First-principles data

Hf3Ru4Zn (space group R-3m) by r2SCAN meta-GGA => density of states within about 0.2 eV of the Fermi level 0.474 states/eV per atom
RhNiAgAl3 (space group Amm2) by DFT-LDA => density of states within about 0.2 eV of the Fermi level 0.358 states/eV per atom
HfRh5 (space group Cmmm), +1.5% biaxial strain in the (100) plane by DFT (PBEsol) => density of states within about 0.2 eV of the Fermi level 1.167 states/eV per atom, energy relative to the unstrained cell 7.039 meV/atom, mean in-plane stress, positive in tension 5.161 GPa
GeSn8C (space group R3m), at 0.5 GPa by r2SCAN meta-GGA => density of states within about 0.2 eV of the Fermi level 0.203 states/eV per atom
cubic Mn3Ga (space group Fm-3m), at 3 GPa by DFT (PBEsol) => density of states within about 0.2 eV of the Fermi level 1.090 states/eV per atom, mean Fermi velocity 1.519 10⁵ m/s, largest spin moment on one atom 2.413 μB [experiment: Mn3Ga (D0_22, I4/mmm) at ambient pressure: ordered moment = 3.29 μB (for Mn, 2b site, total magnitude, tilted 21 deg from c-axis, neutron diffraction)]
Zr2PtSi2 (space group Immm) by DFT-LDA => density of states within about 0.2 eV of the Fermi level 0.563 states/eV per atom
La4IrRh3Au2 (space group Cm), +1.5% uniaxial strain along [100] by r2SCAN meta-GGA => density of states within about 0.2 eV of the Fermi level 0.653 states/eV per atom, energy relative to the unstrained cell 1.053 meV/atom, uniaxial stress, positive in tension 0.933 GPa
Sn3SSe2Te3 (space group P3m1) by DFT-LDA => density of states within about 0.2 eV of the Fermi level 0.298 states/eV per atom
TaMnPt2 (space group I4/mmm) by r2SCAN meta-GGA => density of states within about 0.2 eV of the Fermi level 0.560 states/eV per atom, mean Fermi velocity 4.844 10⁵ m/s, spin polarisation near the Fermi level -48.16 %, largest spin moment on one atom 3.637 μB
Cu2ZnPbS2Se2 (space group Fmm2) by BEEF-vdW => density of states within about 0.2 eV of the Fermi level 0.413 states/eV per atom
Hf4Ru5Zn (space group P4/mmm) by r2SCAN+SOC => density of states within about 0.2 eV of the Fermi level 0.340 states/eV per atom
CaAuIn3 (space group I4mm) by WC => density of states within about 0.2 eV of the Fermi level 0.339 states/eV per atom
Gd2MoO2 (space group I4/mmm) by r2SCAN-L => density of states within about 0.2 eV of the Fermi level 0.394 states/eV per atom, spin polarisation near the Fermi level -62.17 %, largest spin moment on one atom 6.757 μB
Fe4TiSi3 (space group P4/mmm), -2% biaxial strain in the (001) plane by DFT-LDA => density of states within about 0.2 eV of the Fermi level 0.257 states/eV per atom
YNiIn (space group P-62m), +3% biaxial strain in the (10-10) plane by DFT (PBEsol) => density of states within about 0.2 eV of the Fermi level 0.800 states/eV per atom, mean in-plane stress, positive in tension 3.683 GPa
SnPtS3Te (space group P3m1) by rev-vdW-DF2 => density of states within about 0.2 eV of the Fermi level 0.368 states/eV per atom
Zr6AgSn (space group Pm-3) by DFT (PBEsol) => density of states within about 0.2 eV of the Fermi level 0.653 states/eV per atom, shear modulus (Hill average) 58.98 GPa, Young's modulus (Hill average) 150.6 GPa, elastic constant C11 220.2 GPa, elastic constant C12 58.65 GPa, elastic constant C44 47.69 GPa
V3Mo2Cr4 (space group P-3m1), at 20 GPa by DFT (PBEsol) => density of states within about 0.2 eV of the Fermi level 0.540 states/eV per atom
AsSb (space group P21/m) by DFT-LDA => density of states within about 0.2 eV of the Fermi level 0.191 states/eV per atom, mean Fermi velocity 6.103 10⁵ m/s
In3Ga2N3Sb2 (space group Imm2) by TASK => density of states within about 0.2 eV of the Fermi level 0.164 states/eV per atom
Ti5Ga2N3 (space group R-3m), at 2 GPa by r2SCAN meta-GGA => density of states within about 0.2 eV of the Fermi level 0.500 states/eV per atom
TiMnTe4 (space group C2/m) by r2SCAN+rVV10 => density of states within about 0.2 eV of the Fermi level 0.402 states/eV per atom, spin polarisation near the Fermi level 56.69 %, largest spin moment on one atom 3.695 μB
LaYMgAl (space group P4mm), on the lattice of LaYAgAl by DFT (PBEsol) => density of states within about 0.2 eV of the Fermi level 0.872 states/eV per atom
Ti3Co2Cu (space group P4/mmm), +0.75% shear strain between [001] and [100] by HSE06 hybrid DFT => density of states within about 0.2 eV of the Fermi level 0.846 states/eV per atom, energy relative to the unstrained cell 4.661 meV/atom, shear stress 0.367 GPa